DFT results

| Crystal | Case | Theory | Remark | Intensity-weighted mean harmonic frequency [1/cm] |
|---|---|---|---|---|
| Q³ α-cristobalite SiO2(101) surface (4.9 SiOH nm⁻²) | band of the bend of CH bonded to two C and Hf (the 2nd highest in wavenumber of 6 such; 2 modes per cell) at the reacting site after the step O-H* + HfCp2Cl2 → O-Hf(C5H5)2Cl* + HCl, 1.6 nm² cell | rev-vdW-DF2 | such values missed their lab check in r2SCAN+rVV10; the product may have lower forms | 1247 |